At the SevenNet-l3i5 (machine-learned potential) level, CuSnGeO₅ (space group No. 15) shows a bulk modulus of 98 GPa.
At the DFT-PBEsol level, Fe₅Co₂Ni₅ (space group No. 12) shows an atomic volume of 11 Å³/atom.
At the Stillinger-Weber (force field) level, HgCdSTe (space group R3m) shows a polycrystalline shear modulus in the Voigt-Reuss-Hill approximation of 20.70 GPa, a Hill Young's modulus EH of 54.72 GPa, an elastic stiffness c11 of 79.94 GPa, an elastic stiffness c12 of 38.38 GPa, an elastic stiffness c13 of 34.39 GPa and an elastic stiffness c33 of 85.67 GPa.
According to DFT-r2SCAN, Ge₃Sn₈C (space group No. 156) (ε_biax = -1.5% in the (0001) plane) has an a-axis lattice constant of 4.257 Å, a c lattice constant of 21.55 Å, a crystal density of 5.790 g cm⁻³, an average distance from each atom to its closest neighbor of 2.542 Å, a smallest first-neighbour distance of tin of 2.522 Å and a largest Sn–ligand distance in the first coordination shell of 2.833 Å.
At the LDA+SOC level, TaPd (space group No. 166) shows a bulk modulus of 229 GPa.
According to DD-r2SCANH, C₁₇H₁₀FN₃O₂ (space group No. 2) has a calculated minimum direct energy gap of 4.200 eV.
According to DFT-r2SCAN, Hf₃Sc₃Ru₄Ir₂ (space group No. 123) has a crystal density of 12.12 g cm⁻³, an average distance from each atom to its closest neighbor of 2.771 Å, an a-axis lattice constant of 4.550 Å, a c lattice constant of 9.661 Å and an average nearest-neighbor distance at the 8-coordinate Sc site of 2.787 Å.
At the TM level, SrMgPd2Hg (space group I-4m2) shows an atomic volume of 22 Å³/atom.
At the DFT-PBEsol level, TiMoNi2Al4 (space group Pmm2) shows an atomic volume of 14 Å³/atom.
At the DFT-HSE06 level, RbMgCrCl₆ (space group No. 149) shows a largest atomic spin magnetic moment of 2.962 μ_B.
According to DFT-PBEsol, Zr₂Co₂Ni (space group No. 71) has a formation energy from the elements of -0.4 eV/atom.
At the GW (G0W0@PBEsol) level, HfSiO₄ (space group No. 65) shows a calculated minimum direct energy gap of 3.854 eV.
At the BEEF-vdW level, In₅N₃Sb₂ (space group No. 160) shows a calculated energy gap of 0.0 eV.
At the DFT-r2SCAN level, GdPdGa (space group No. 189) shows an average DOS within approximately ±0.2 eV of the Fermi level of 0.638 states/eV per atom, an electron spin polarization in an energy window around EF of -0.07 % and a largest atomic spin magnetic moment of 7.156 μ_B.
According to PET-MAD-S 1.6 (machine-learned potential), Hf4NbN4 (space group I4/m) has a softest optical mode frequency at q = 0 (negative if unstable) of 108.6 cm-1.
According to CHGNet 0.3.0 (machine-learned potential), V₄ZnAlC₂ (space group No. 187) (+1% [11̄00] uniaxial strain) has a ΔE vs. the undeformed cell of 0.579 meV atom⁻¹ and a stress along the uniaxial loading direction (positive for tension) of 1.274 GPa.
At the DFT-r2SCAN level, Mn₅ZnGa₄ (space group No. 123) (ε_biax = +2.4% in the (001) plane) shows a net magnetic moment μ of 1.4 μB per atom.
At the DFT-r2SCAN level, GaBNP (space group No. 12) (remark: doubtful) shows a mh* (harmonic average over directions) of 0.451 m_0.
According to vdW-DF, Cd₂AuZn₃ (space group No. 166) (ε_biax = +1% in the (0001) plane) has an average DOS within approximately ±0.2 eV of the Fermi level of 0.243 states/eV per atom.
According to PBEsol+SOC, HfNi₆Ge₆ (space group No. 191) (ε_biax = -1.5% in the (0001) plane) has an average DOS within approximately ±0.4 eV of the Fermi level of 0.590 states/eV per atom.
According to LDA (VWN), SnPtS₄ (space group No. 10) has a CBM effective mass of 0.48 m_0.
At the MACE-MPA-0 (machine-learned potential) level, WFeCo₆ (space group No. 139) (fixed WFeIr₆ cell) shows a polycrystalline shear modulus in the Voigt-Reuss-Hill approximation of 52.74 GPa, a Hill Young's modulus EH of 125.6 GPa, a Poisson's ratio (Voigt–Reuss–Hill average) of 0.191, a longitudinal sound velocity vl (polycrystalline) of 4.032 km/s, a polycrystalline transverse sound velocity of 2.492 km/s and a Debye temperature from elastic constants of 335.6 K.
At the DFT-HSE06 level, Rb2Ge2Se5 (space group P21/c) shows an average distance from the Rb site to its first coordination shell of 3.626 Å.
According to DFT-r2SCAN, Pb₃SnTe₄ (space group No. 12) (biaxially strained by +1% in the (001) plane, cell otherwise fixed) (remark: doubtful) has a CBM effective mass of 0.15 m_0.
At the r2SCAN+rVV10 level, Sn₂Zr₂S₇Se (space group No. 156) shows a strong-absorption edge at α = 10 × 10⁴ cm⁻¹ of 1.926 eV, a 589 nm reflectivity of 34.84 %, a 589 nm refractive index of 3.648, an extinction coefficient κ (λ = 589 nm) of 0.888, a 193 nm refractive index of 2.234 and an extinction coefficient κ (λ = 193 nm) of 2.166.
According to HSEsol, FeIn₄ (space group No. 229) (remark: doubtful) has an atomic volume of 23 Å³/atom.
At the DFT-r2SCAN level, Sr2CoAl (space group R3m) (on the lattice of Sr2PdAl) shows a bulk modulus of 16 GPa.
According to DFT-r2SCAN, brookite TiO2 (space group Pbca) (+1.5% biaxial strain in the (001) plane, other dimensions held) has an average distance from each atom to its closest neighbor of 1.907 Å, a smallest first-neighbour distance of titanium of 1.885 Å and a largest Ti–ligand distance in the first coordination shell of 2.072 Å.
According to vdW-DF2, PdNb₂S₆ (space group No. 12) (ε_biax = -1.2% in the (010) plane) has an average DOS within approximately ±0.2 eV of the Fermi level of 0.145 states/eV per atom, a ΔE vs. the undeformed cell of 1.955 meV atom⁻¹ and a mean biaxial stress (tension positive) of -1.258 GPa.
According to DFT-HSE06, CuMoO₄ (space group No. 63) (+2.4% [100] uniaxial strain) has an a-axis lattice constant of 5.767 Å, a lattice constant b of 9.290 Å, a c lattice constant of 5.914 Å, a crystal density of 4.685 g cm⁻³, an average distance from each atom to its closest neighbor of 1.799 Å and a smallest first-neighbour distance of oxygen of 1.695 Å.
According to r2SCAN+D3(BJ), TiSe₂ (space group No. 166) (biaxially strained by +2.4% in the (0001) plane, cell otherwise fixed) has an average Fermi velocity of 2.767 10⁵ m/s, a ΔE vs. the undeformed cell of 10.59 meV atom⁻¹ and a mean biaxial stress (tension positive) of 3.176 GPa.
At the PET-OMat-S (machine-learned potential) level, TaNbNiAl (space group No. 216) shows a bulk modulus of 146 GPa.